When LaHfNbO$_{5}$ (space group P4$_{2}$/m, tetragonal) is calculated with r2SCAN meta-GGA, the atomic volume is 13.5 Å³ per atom. When Ga$_{5}$C$_{4}$ (space group P$\bar{1}$, triclinic) is calculated with r2SCAN meta-GGA, the atomic volume is 15.5 Å³ per atom.